DFT results

[r²SCAN+rVV10] Ba6AlSb2 (barium aluminum antimonide) [P-62m]: bulk elastic modulus = 22 GPa
[r²SCAN] Ba3LuIr2O9 (barium lutetium iridium oxide) [P63/mmc]: bulk elastic modulus = 137 GPa
[r²SCAN] YbP5 (ytterbium phosphide) [P21/m]: bulk elastic modulus = 52 GPa
[r²SCAN] Ba2LaRhO6 (barium lanthanum rhodium oxide) [Fm-3m]: bulk elastic modulus = 133 GPa